DFT results

## LuScSi2O7 (space group C2, #5), under biaxial strain of +3% in the (001) plane, other dimensions fixed
vdW-DF-cx results
me*: 2.38 mₑ

## GaAlB2N4 (space group P-6m2), at 2 GPa
PBE+D3(BJ) results
me*: 0.65 mₑ

## ilmenite CdSnO3
PBE results
me*: 0.16 mₑ

## HgSO4 (space group F-43m, #216), P = 8 GPa
PBE results
me*: 0.47 mₑ

## MgSrO4 (space group I422, #97)
PBEsol results
me*: 0.87 mₑ

## LaSO (space group Cmce, #64), uniaxially strained by -0.75% along [100]
PBEsol results
me*: 0.63 mₑ

## KNaSe (space group P4/nmm, #129), lattice parameters set to NaAgSe values
LDA (VWN) results
me*: 0.29 mₑ

## rock salt CaS (space group Fm-3m, #225)
optB88-vdW results
me*: 0.43 mₑ

## CuAu-I Ga0.5Al0.5As
PBE results
me*: 0.06 mₑ

## TiGe2S2O4 (space group P1, #1)
PBEsol results
remark: doubtful
me*: 4.74 mₑ

## rock salt NaI, (111) in-plane biaxial strain of -1%
TPSS results
me*: 0.28 mₑ

## KInSe2 (space group I-42d, #122)
PBEsol+D3(BJ) results
me*: 0.27 mₑ

## AgReO4 (space group I41/a), +3.6% biaxial strain in the (100) plane
PBEsol results
me*: 1.01 mₑ

## Mo4S7Se (space group P3m1), -1.5% biaxial strain in the (0001) plane, other dimensions held
PBE+D3(BJ) results
me*: 0.57 mₑ

## ordered In0.5Ga0.5AlO3 (space group R3, #146)
mBJ results
me*: 0.37 mₑ

## KNa2SbCl6 (space group P4/m, #83)
PBE+D3(BJ) results
me*: 0.24 mₑ

## anatase HfO2
PBEsol results
me*: 0.58 mₑ

## KLiTa2O6 (space group R3), at 9 GPa
PBEsol results
remark: doubtful
me*: 0.78 mₑ

## MgZr2O5 (space group Cmcm, #63)
LDA+U results
me*: 1.45 mₑ

## RbBr (space group Fm-3m), on the lattice of KBr
r2SCAN results
me*: 0.36 mₑ

## SrI2 (space group Fm-3m, #225), (001) in-plane biaxial strain of +1.5%
PBE results
remark: doubtful
me*: 0.54 mₑ

## paraelectric hexagonal YGaO3
rSCAN results
me*: 0.36 mₑ

## thortveitite-type Mg2As2O7 (space group C2/m), +1% uniaxial strain along [100]
PBE results
me*: 0.39 mₑ

## Cs2SnCl6 (space group Fm-3m, #225), P = 1 GPa
PBEsol results
me*: 0.48 mₑ